DFT results

Task: estimate the r2SCAN result for orthorhombic ZnSe (1 0 0) (Pmmn, no. 59) (film 8.0 angstroms in thickness).
Answer: γ<sub>surf</sub> 0.37 J/m2
In experiments on ZnSe (F-43m), the surface energy is 0.6 J/m² ((110) face, fracture energy, fracture experiments).

Task: estimate the PBEsol result for a neutral As vacancy (V<sub>As</sub>) in rhombohedral AgNi<sub>2</sub>AsO<sub>6</sub> (R3, no. 146) (simulation box of 40 atoms).
Answer: M<sub>tot</sub> per cell 7.074 Bohr magnetons and maximum spin magnetic moment on a single atom 1.378 Bohr magnetons

Task: estimate the LC-ωPBE result for orthorhombic CdPbTa<sub>2</sub>O<sub>7</sub> (Imma, no. 74).
Answer: calculated energy gap 8.50 eV

Task: estimate the r2SCAN result for rhombohedral Sc<sub>2</sub>Rh<sub>4</sub>ZnSn (10-10) (R-3m, no. 166) (film 3.8 angstroms in thickness).
Answer: average nearest-neighbour interatomic distance 2.519 Å, slab thickness d between the centres of the outermost atoms 2.898 Å and min. internuclear distance 2.354 Å